GaP (F-43m) with 6.25% of the Ga atoms replaced by Cd (1.5×10²¹ cm⁻³), without spin-orbit coupling, periodic arrangement of neutral dopant atoms, undoped bulk r2SCAN cell dimensions by LAK on r2SCAN geometries (remark: not checked against measurements) => E_VBM − EF (pristine host, rigid bands, equal hole concentration) 0.324 eV, electronic density of states at EF from the undoped band structure, held rigid with the same number of valence band holes 7.6e+21 per eV per cm³
GaSb (F-43m) with Cd on 1.56% of the Ga sites (2.7×10²⁰ cm⁻³), periodic array of neutral dopants, at the undoped r2SCAN+rVV10 lattice, no spin-orbit coupling by r2SCAN (remark: not checked against measurements) => distance of EF below the VB edge 0.160 eV, E_CBM − EF 0.639 eV
BP (F-43m) with C on 6.25% of the P sites (2.7×10²¹ cm⁻³), periodic array of neutral dopants, at the undoped r2SCAN lattice, no spin-orbit coupling by r2SCAN (remark: not checked against measurements) => VBM position above EF in the charged, jellium-compensated undoped cell with the same hole count 0.550 eV
InSb:Be (F-43m, N_Be = 9.0×10²⁰ cm⁻³, 6.25% of In sites), periodic dopant array, charge state q = 0, cell fixed to the undoped r2SCAN+rVV10 lattice, no SOC by HSE06 on r2SCAN geometries (remark: not checked against measurements) => E_VBM − EF (pristine host, rigid bands, equal hole concentration) 0.313 eV, electronic density of states at EF from the undoped band structure, held rigid with the same number of valence band holes 4.7e+21 per eV per cm³